Computed values

crystal  system  method  remark  electronic reaction energy [eV]  reaction free energy with each gas at 1 bar (200 °C) [eV]  reaction free energy with each gas at 1 bar (300 °C) [eV]  reaction free energy with each gas at 1 bar (400 °C) [eV]
reaction Rh(EtCp)(chd)(g) + 9/4 CH3CH2OH(g) → Rh(s) + 9/4 CH2CO(g) + 13/2 C2H4(g)  chd: 1,3-cyclohexadiene  rev-vdW-DF2  this method missed its lab check, putting depositions too far uphill  6.53  1.33  0.38  -0.56